First-principles data

crystal  space group  case  theory  remark  result
MgPdAuZn  F-43m  (110) surface, 8.8 Å film  DFT (LDA)  doubtful: it includes the strain energy of another functional's geometry  E_surf 1.24 J m⁻²
VW2MoSe5Te3  Pm, #6  -  rev-vdW-DF2  -  density of electronic states g(E) within roughly 0.4 eV on either side of the Fermi level 0.462 states/eV per atom; Mo3VSe5Te3–W3VSe5Te3 mixing energy (Pm endmembers as reference) -2.439 meV atom⁻¹
beta-PbO2  P42/mnm  (110) surface, 14.1 Å film  HSEsol  -  E_vac − E_VBM 8.49 eV
ordered SrSe0.8Te0.2(100) slab  I4/m, #87  9.9 Å film  GW (G0W0 from r2SCAN)  -  computed energy gap 4.12 eV
Au2PdHf(001) slab  Pmmn, #59  20.0 Å film  DFT-r2SCAN  -  density of electronic states g(E) within roughly 0.2 eV on either side of the Fermi level 0.434 states/eV per atom
AuTi3C  Cmcm, #63  neutral Ti-on-Au antisite defect, 30-atom cell, from the pure elements  r2SCAN+SOC  doubtful: it includes the strain energy of another functional's geometry  defect formation enthalpy ΔHf 1.97 eV
VW4CrN6  P3m1  In substituting for Cr, 1 in 4  DFT-PBEsol  doubtful: the cells may differ in a second way, such as a distortion that only some of them made, so their differences needn't come from the stated change  average of the 6 shortest interatomic distances from the doping site 2.275 Å
Hf2RuAl3  R-3m  -  rev-vdW-DF2  -  density of electronic states g(E) within roughly 0.4 eV on either side of the Fermi level 0.771 states/eV per atom
PdIrCoY4  P2/m, #10  -  DFT-r2SCAN  -  E_f -0.56 eV atom⁻¹
IrSr3LiO6  R-3c, #167  substitutional Ni on the Ir site, 1 in 4  DFT-PBEsol  doubtful  substitution energy 0.52 eV
Pd4PtTa2(001) slab  C2/m, #12  12.6 Å film  DFT-HSE06  -  computed energy gap 0.00 eV
Mg2TaPd9  P4/mmm  -  DFT-r2SCAN  -  average volume per atom 15.2 Å3/atom
Ti4SrO8  R-3m, #166  substitutional Mn on the Ti site (site 1 of 2), 1 in 8  DFT-r2SCAN  doubtful: the cells may be in different spin or electronic states, so their differences needn't come from the stated change  density of electronic states g(E) within roughly 0.4 eV on either side of the Fermi level 0.272 states/eV per atom; total spin magnetic moment of the cell 6.903 μB
V5W2Cr  I4/mmm  Mo substituting for Cr, 1 in 4  DFT-HSE06  -  substitution energy -1.29 eV
AlGa3NP3  Pmm2, #25  substitutional Ge on the Al site, 1 in 4  DFT-HSE06  -  computed largest eigenvalue gap in the neighborhood of the Fermi level 1.171 eV; computed gap between the highest occupied and lowest unoccupied levels 0.000 eV
Rh2Cr2C(10-11) slab  R-3m, #166  9.3 Å film  DFT-PBEsol  -  magnetic moment 0.13 μB per atom
Zn3Au2(10-10) slab  P-3m1, #164  11.1 Å film  GAM  -  density of electronic states g(E) within roughly 0.2 eV on either side of the Fermi level 0.319 states/eV per atom
Al5AuPtLa(010) slab  Imm2, #44  10.9 Å film  DFT-PBEsol  -  electron work function 4.08 eV
FePtCu  Imm2  (110) surface, 8.6 Å film  HISS  -  computed energy gap 0.00 eV
NiMgSi  P4/nmm, #129  neutral Ni-on-Mg antisite defect, 48-atom cell, from the pure elements  MS-B86bl  doubtful: it includes the strain energy of another functional's geometry  defect formation enthalpy ΔHf 0.91 eV
rutile SnO2  P42/mnm, #136  substitutional Na on the Sn site, 12.5% Na  DFT-r2SCAN  doubtful  unit-cell edge length c 3.249 Å; relative change in volume per atom 3.012 %
LaLi2NaP2(11-20) slab  P-3m1, #164  6.4 Å film  HSE12  -  electron affinity 2.60 eV
TlPdY  P31m, #157  substitutional Sn on the Tl site, 1 in 9  SOGGA  doubtful: it includes the strain energy of another functional's geometry  substitution energy -1.02 eV
Y2PtTe  -  (11-20) film, about 10 Å thick (on the ordered crystal's own axes), with Ir for the outermost Pt  HSEsol+SOC  -  computed energy gap 0.00 eV